When Pt3Bi2Te2 (R-3m) (element: Pt) is calculated with r2SCAN, with a core hole, the average Pt 4f7/2 core-electron binding energy (CEBE) in the core-hole approach is 71.68 eV and the ΔEB of Pt 4f7/2 (max − min over sites) is 0.86 eV.